Simulation summary

Compound  Symmetry  Case  Theory  Remark  Result
orthorhombic iron tetraboride (001)  -  9.0 Å thin film  GGA-PBEsol  -  mean distance to the closest neighbouring atom 1.736 Å; slab thickness between the outermost nuclei 7.284 Å; shortest interatomic distance 1.630 Å
HfZrTiS3Se3  R3  -  HSE06+D3  -  E_onset (α = 10 μm⁻¹) 1.634 eV; reflectance R at λ = 589 nm 38.57 %; real refractive index (589 nm) 4.116; optical extinction coefficient at a wavelength of 589 nm 0.793; real refractive index (193 nm) 2.119; optical extinction coefficient at a wavelength of 193 nm 1.514
Sc4SbBi3  P2/c  Pb substitutional on Sc (Pb_Sc) (next to 5 Bi and 1 Sb), 12.5% Pb doping  HSE  -  electronic density of states near the Fermi level (within about 0.4 eV) 0.226 states/eV per atom
Sc6MnGa5  Immm  -  r²SCAN  -  unit-cell edge length a 4.679 Å; lattice parameter b 6.596 Å; unit cell dimension c 13.99 Å
aluminum niobate  C2/c  neutral interstitial H (H_i), vs. pure elements, 24 atoms/cell  MS1  doubtful: it includes the strain energy of another functional's geometry  formation energy E_f 1.06 eV
Mg2HfZrNi4  Cmmm  -  GGA-PBEsol  -  V/N 14.7 Å3/atom
Ba2AlSiP (010)  P2_1/m  4.3 Å thin film  optPBE-vdW  -  IP 2.32 eV
BaCaNi4Ge2 (11-20)  P-6m2  8.1 Å thin film  GGA-PBEsol  -  surface energy 1.26 J/m2
K4Ag2SbBi  Amm2  neutral Bi-on-Sb antisite (Bi_Sb), cell size N_atoms = 32  r²SCAN+rVV10  -  calculated maximum bandgap in the neighbourhood of the Fermi energy 1.374 eV; calculated highest occupied to lowest unoccupied eigenvalue gap 1.374 eV
Cs2TaBr2I4  C2/m  Rb substitutional on Cs (Rb_Cs), on 1 of 8 sublattice sites  r²SCAN+D3(BJ)  -  energy of substitution 0.25 eV
MgZr2Au3  -  thin film exposing the (101) face, ~12 Å thick ({301} of the parent tetragonal lattice), outermost Au replaced by Cu  vdW-DF-C09  -  work function φ 3.65 eV
IrBi3O7  Cmcm  Se substitutional on Bi (Se_Bi) (4-fold site), on 1 of 12 sublattice sites  r²SCAN-L  doubtful: the cell's symmetry or starting geometry may have kept it from a lower structure  electronic density of states near the Fermi level (within about 0.4 eV) 0.364 states/eV per atom
ZnGa2SSe3  P1  Hg substitutional on Zn (Hg_Zn), on 1 of 5 sublattice sites  r²SCAN-L  doubtful: it includes the strain energy of another functional's geometry  energy of substitution 1.33 eV
Zr5NiPt2  P-4m2  -  SevenNet-0 (machine-learned potential)  -  heat of formation -0.48 eV/atom
Hg2Zn2OF6  Fd-3m  neutral interstitial Ar (Ar_i), cell size N_atoms = 44  r²SCAN  -  calculated maximum bandgap in the neighbourhood of the Fermi energy 1.264 eV; calculated highest occupied to lowest unoccupied eigenvalue gap 1.264 eV
Y2In5Sn  Pbam  neutral interstitial O (O_i), vs. pure elements, 32 atoms/cell  WC  doubtful: it includes the strain energy of another functional's geometry  formation energy E_f -2.51 eV
Rb2Te5 (110)  C2/m  20.2 Å thin film  sX-LDA  doubtful: it includes the strain energy of another functional's geometry  surface energy 0.17 J/m2
BaFeAl3  Pm-3m  Cu substitutional on Fe (Cu_Fe), on 1 of 7 sublattice sites  PET-OMat-S (machine-learned potential)  -  energy of substitution 1.53 eV
Cd4ZnS4Te (100)  Imm2  8.3 Å thin film  r²SCAN  -  surface energy 0.38 J/m2
Sr2Cu4AlGe3  P-4m2  neutral Cu vacancy (site 2 of 3), 30-atom cell  optB88-vdW  -  electronic density of states near the Fermi level (within about 0.4 eV) 0.443 states/eV per atom
Sc3Co2Ga  P4/mmm  -  GGA-PBEsol  -  electronic density of states near the Fermi level (within about 0.4 eV) 0.566 states/eV per atom; degree of spin polarisation around EF 9.44 %; maximum local spin moment 0.499 μB
FrCs3CuBr3  Amm2  -  GGA-PBEsol  -  density 4.066 g/cc; mean distance to the closest neighbouring atom 3.597 Å; unit-cell edge length a 5.095 Å; lattice parameter b 14.48 Å; unit cell dimension c 10.24 Å; mean Fr–neighbor distance (6 nearest neighbors) 3.635 Å
Sc2WRh9  P4/mmm  -  GGA-PBEsol  -  electronic density of states near the Fermi level (within about 0.4 eV) 0.872 states/eV per atom
TaCo2Al  Fm-3m  -  GGA-PBEsol  -  V/N 12.8 Å3/atom